First-principles data

formula, symmetry, case, functional, remark, ²⁹Si principal hyperfine coupling constant (smallest in magnitude) [MHz], intermediate-magnitude principal value of the ²⁹Si hyperfine tensor [MHz], largest-magnitude principal component of A(²⁹Si) [MHz]
diamond cubic Si, Fd-3m, "vacancy of Si next to interstitial F, charge 0, spin 1/2, about Cs symmetry, nucleus: Si with 4 Si at 2.35 to 2.36 Å, 3.74 Å from the atom with the most spin, mean of 2 alike", HSE06, the isotropic part lacks core polarization, -28.0, -29.3, -40.1